Q: What does r²SCAN+rVV10 and r²SCAN give for ordered AlSb0.5P0.5 (space group P-4m2, #115)?
A: The elastic constant (C11) is 134 GPa, the elastic constant (C12) is 28.5 GPa, the elastic constant (C13) is 52.9 GPa, the elastic constant (C33) is 108 GPa, the elastic constant (C44) is 50.4 GPa and the elastic constant (C66) is 27.8 GPa.

Q: What does r2SCAN give for Mg2MoO7Se (space group P21, #4)?
A: The elastic constant (C44) is 39.2 GPa, the elastic constant (C55) is 31.8 GPa, the elastic constant (C66) is 24.0 GPa, the elastic constant (C15) is 2.5 GPa, the elastic constant (C25) is 16.6 GPa and the elastic constant (C35) is 5.1 GPa.

Task: estimate the r²SCAN and HSE06 result for TiZrCuO5 (space group P212121, #19).
Answer: elastic constant (C11) 294 GPa, elastic constant (C12) 141 GPa, elastic constant (C13) 99.5 GPa, elastic constant (C22) 253 GPa, elastic constant (C23) 98.7 GPa and elastic constant (C33) 215 GPa

Task: estimate the r²SCAN+rVV10 and r²SCAN result for Ba2MgBiSb (space group Cmc21).
Answer: elastic constant (C11) 65.3 GPa, elastic constant (C12) 21.4 GPa, elastic constant (C13) 22.7 GPa, elastic constant (C22) 49.8 GPa, elastic constant (C23) 22.6 GPa and elastic constant (C33) 36.2 GPa

Task: estimate the r²SCAN+rVV10 and r²SCAN result for ordered Mg0.5Zn0.5Te (space group Pmc21, #26).
Answer: elastic constant (C44) 14.9 GPa, elastic constant (C55) 13.7 GPa and elastic constant (C66) 15.1 GPa

Task: estimate the r²SCAN+rVV10 and r²SCAN result for ordered Mg0.5Zn0.5Se (space group Pmc21, #26).
Answer: elastic constant (C11) 89.1 GPa, elastic constant (C12) 45.7 GPa, elastic constant (C13) 37.2 GPa, elastic constant (C22) 89.3 GPa, elastic constant (C23) 40.4 GPa and elastic constant (C33) 100 GPa

Q: What does r2SCAN give for CuAlSeS (space group I212121)?
A: The elastic constant (C11) is 106 GPa, the elastic constant (C12) is 64.0 GPa, the elastic constant (C13) is 66.4 GPa, the elastic constant (C22) is 108 GPa, the elastic constant (C23) is 66.1 GPa and the elastic constant (C33) is 111 GPa.

Task: estimate the r²SCAN+rVV10 and r²SCAN result for C2H2O4Pb (space group P212121, #19).
Answer: elastic constant (C44) 14.5 GPa, elastic constant (C55) 14.7 GPa and elastic constant (C66) 17.8 GPa

Q: What does r²SCAN+rVV10 and r²SCAN give for PS3F (space group Pc, #7)?
A: The elastic constant (C44) is 3.7 GPa, the elastic constant (C55) is 5.8 GPa, the elastic constant (C66) is 2.0 GPa, the elastic constant (C15) is -5.8 GPa, the elastic constant (C25) is -2.8 GPa and the elastic constant (C35) is 3.2 GPa.

Task: estimate the r²SCAN+U and HSE06 result for FeCuTeO6 (space group P42nm, #102).
Answer: elastic constant (C11) 252 GPa, elastic constant (C12) 166 GPa, elastic constant (C13) 138 GPa, elastic constant (C33) 406 GPa, elastic constant (C44) 105 GPa and elastic constant (C66) 174 GPa

Q: What does r2SCAN give for Al3YCaO7 (space group P21, #4)?
A: The elastic constant (C46) is -3.1 GPa.

Q: What does PBEsol+U give for CaCoRuO6 (space group P312)?
A: The elastic constant (C11) is 241 GPa, the elastic constant (C12) is 132 GPa, the elastic constant (C13) is 64.4 GPa, the elastic constant (C33) is 108 GPa, the elastic constant (C44) is 40.7 GPa and the elastic constant (C15) is -14.5 GPa.

Q: What does r2SCAN give for half-Heusler BiNiDy?
A: The elastic constant (C11) is 187 GPa, the elastic constant (C12) is 41.9 GPa and the elastic constant (C44) is 47.3 GPa.

Task: estimate the r²SCAN+rVV10 and r²SCAN result for ordered ZnTe0.5Se0.5 (space group Cm, #8).
Answer: elastic constant (C44) 33.5 GPa, elastic constant (C55) 28.4 GPa, elastic constant (C66) 21.0 GPa, elastic constant (C15) 3.2 GPa, elastic constant (C25) 7.8 GPa and elastic constant (C35) -11.7 GPa

Task: estimate the r²SCAN+U and HSE06 result for CrLi3O4 (space group P212121, #19).
Answer: elastic constant (C44) 32.2 GPa, elastic constant (C55) 36.3 GPa and elastic constant (C66) 44.0 GPa

Q: What does r²SCAN+rVV10 and r²SCAN give for AlAsS4 (space group I222)?
A: The elastic constant (C44) is 9.8 GPa, the elastic constant (C55) is 5.9 GPa and the elastic constant (C66) is 0.8 GPa.